When ordered SrTa0.5Nb0.5NO2 (I4) is calculated with RPA@r2SCAN, the E_mix (ref. SrNbNO2 and SrTaNO2, both I4cm) is 1.340 meV/atom.